{"compound": "C3MoN3Nb5", "space_group": "#156", "system": "+1.5% (0001) biaxial strain, out-of-plane dimension fixed", "method": "SevenNet-l3i5 (machine-learned potential)", "ΔE vs. the undeformed cell [meV atom⁻¹]": 9.672, "⟨σ∥⟩ (tension positive) [GPa]": 9.149}
{"compound": "GeSe", "space_group": "Pnma", "system": "on the lattice of GeS", "method": "rVV10", "G_VRH [GPa]": 27.08, "E_VRH [GPa]": 69.45, "Poisson's ratio νH in the Hill approximation": 0.282}